{"formula": "5-layer stack of WSe2 in AbA BcB CbC BcB CbC stacking", "case": "bottom-up stacking notation, uppercase anions", "xc": "r²SCAN+rVV10", "interlayer gap d between layers 1 and 2 from the bottom, measured between facing atomic planes [Å]": 3.281, "interlayer gap d between layers 2 and 3 from the bottom, measured between facing atomic planes [Å]": 3.260, "interlayer gap d between layers 3 and 4 from the bottom, measured between facing atomic planes [Å]": 3.261, "interlayer gap d between layers 4 and 5 from the bottom, measured between facing atomic planes [Å]": 3.268}
{"formula": "5-layer stack of BN in Ab Bc Cb Bc Ca stacking", "case": "bottom-up stacking notation, uppercase anions", "xc": "rev-vdW-DF2", "remark": "not checked against measurements", "interlayer gap d between layers 1 and 2 from the bottom, measured between facing atomic planes [Å]": 3.273, "interlayer gap d between layers 2 and 3 from the bottom, measured between facing atomic planes [Å]": 3.275, "interlayer gap d between layers 3 and 4 from the bottom, measured between facing atomic planes [Å]": 3.271, "interlayer gap d between layers 4 and 5 from the bottom, measured between facing atomic planes [Å]": 3.269}